First-principles data

Crystal, Symmetry, Case, Functional, Remark, Result
the reaction CH2CHCH* → CHCHCH* + H* on Ni/Si-terminated NiSi(111), -, -, r2SCAN+rVV10//rev-vdW-DF2, the same calculation in rev-vdW-DF2 missed its lab check, activation energy from the adsorbed reactant 0.89 eV
ZnO (P63mc) at a doping level of 1.2×10²¹ cm⁻³ (2.78% substitution of O by Br), -, "neutral dopants in a periodic supercell, undoped r2SCAN lattice parameters, without SOC", TASK on r2SCAN geometries, not checked against measurements, "root-mean-square matrix element for electron scattering by dopants, multiplied by the cell volume, at wavevector transfer 0.60 Å⁻¹ and 1.05 eV from the band edge 72 eV Å³"
"CH(ads) on Si-terminated WSi2(112), tetragonal phase", -, -, rev-vdW-DF2, the surface itself rearranges, total net Bader charge summed over the adsorbate atoms -1.68 e; ΔΦ_ads at an area of 1.24 nm² per adsorbate -0.15 eV; harmonic ν_max of the adsorbate 3049 1/cm
gas-phase dissociation V(OMe)3⁻ → V(OMe)2 + OCH3⁻, -, -, ωB97M-V//ωB97X-D3(BJ), not checked against measurements, 0 K dissociation energy 2.67 eV
"fluorine-on-oxygen substitutional defect in InGaZnO4 (amorphous, low density, 5.24 g/cm³)", -, "O position with first-shell Ga at 1.80, 1.87 Å and Zn at 1.95 Å in the undefected host, EF at the CB minimum, (1/2)F2 and (1/2)O2 as energy references", HSE06, "a learned potential made the glass; not checked against measurements; one site in one model; the ion has left its site, so it's more like an interstitial near a neutral vacancy", formation energy at charge -1 0.32 eV
Nb, Im-3m, -, HSE06, not checked against measurements, "resistivity–mean free path product, constant-λ approximation 4.04 ×10⁻¹⁶ Ω m²"
Ar + Zr system (two neutral atoms in free space), -, "lowest electronic state found, relative to the separated-atom limit", scalar-relativistic Hartree-Fock, not checked against measurements, interatomic potential energy U(r) at r = 0.6 Å 775.6 eV; interatomic potential energy U(r) at r = 0.7 Å 488.3 eV; interatomic potential energy U(r) at r = 0.8 Å 317.0 eV; interatomic potential energy U(r) at r = 0.9 Å 207.8 eV; interatomic potential energy U(r) at r = 1 Å 137.7 eV; interatomic potential energy U(r) at r = 1.1 Å 93.76 eV
Si3Ge (space group P-4m2) with substitutional P occupying 3.12% of the Ge sublattice (3.8×10²⁰ atoms/cm³), -, "ordered alloy, neutral dopants in a periodic supercell, undoped r2SCAN lattice parameters, without SOC", r²SCAN, not checked against measurements; the sampled k-points may miss some valleys, Fermi level relative to the conduction band minimum of the undoped host at the same electron concentration with a jellium background 0.298 eV
"(001) face of silicon (2×1 structure, rest of the surface covered with H)", -, "band of the wag of SiH2 bonded to C and Cl (one mode per cell) at the reacting site after the step SiH2Cl2(g) → SiH2Cl* + Cl* (at the two atoms of one dimer (bare Si and bare C)), supercell cross-section 2.4 nm²", PBEsol, "not checked against measurements; the product may have lower forms; rough, from few k-points", sum of the two in-plane components of the infrared intensity per cell 59 km/mol
β-Ga2O3, C2/m, "Sn on Ga's site next to interstitial H, charge 0, at a 6-fold site of Ga, Cs symmetry, local vibrational mode: the highest of 3, an asymmetric Ga-H-Ga stretch", r²SCAN, -, Δω_harm (H→D at the defect) -473.0 1/cm; harmonic H/D frequency ratio with the defect's H replaced by D 1.392
one Cd atom on free-standing pristine hexagonal bilayer SiO2, -, -, r2SCAN+rVV10, not checked against measurements, "ΔE‡ for passage through the sheet, relative to the landing site 1.45 eV"
Si-N cleavage reaction in silicon nitride wet etching by aqueous HF2⁻ (model cluster Si(NH2)F2-N(SiH3)2), -, "plus 3 explicit H2O, etchant conc. 1 M, proceeding associatively", LC-ωPBE-D3(BJ)/SMD//B3LYP-D4, "this method missed its lab check; the change with temperature is unreliable; probably overstates the barrier, as another protonated group would leave first; ωB97M-V's Si-N barriers are far below those from measured etch rates", log10 of the per-bond transition state theory rate in s⁻¹ at 80 °C in 1 M etchant 3.2
bare ruthenium(0001), -, "reaction SiH2(NEt2)2 → SiH(NEt2)2* + H* (SiH2(NEt2)2 = bis(diethylamino)silane) at a full inhibitor layer of aniline (bound by aniline → C6H6N* + ½ H2; 1.9 per nm²), less one molecule per cell,, supercell area 1.57 nm², p_gas = 10 Pa", transition-state theory on rev-vdW-DF2//r2SCAN+rVV10, "not checked against measurements; from a constrained structure, not a true saddle; with estimated vibrations", "log10 kr (reverse reaction, kr in s⁻¹) at 250 °C 11.0; lg of the reactive collision probability at the surface at 250 °C 0.0"
the gas-phase dissociation C3H6⁺ → allyl⁺ + H, -, "parent molecule: propene, allyl: allyl radical", ωB97M-V//ωB97X-D3(BJ), not checked against measurements, 0 K dissociation energy 2.27 eV
reaction CH2FCl(g) → CHFCl(g) + H(g), -, -, ωB97M-V//ωB97X-D3(BJ), not checked against measurements, bond cleavage energy at 0 K 4.18 eV
Co2 Si2 Y1, "I4/mmm, #139", cell and coordinates from the r²SCAN meta-GGA, r2SCAN with spin–orbit coupling + Boltzmann transport with a constant mean free path, not checked against measurements, "orbital contribution to the transverse MR ratio (3-axis avg., B·λ = 100 T·nm) 0.54 %; orbital contribution to the transverse MR ratio (3-axis avg., B·λ = 1000 T·nm) 18 %; longitudinal orbital magnetoresistance Δρ/ρ at Bℓ = 100 T nm, averaged over three axes 0.19 %; longitudinal orbital magnetoresistance Δρ/ρ at Bℓ = 1000 T nm, averaged over three axes 9.8 %"